Simulation summary

When Ba3Al2Ge2 (Immm) is calculated with RPA on RPBE's orbitals, for r2SCAN's lowest face, the RPA surface energy is 0.41 J m⁻². When Zn₃Ta (Pm3̄m) is calculated with RPA on RPBE's orbitals, for r2SCAN's lowest face, the RPA surface energy is 2.25 J m⁻².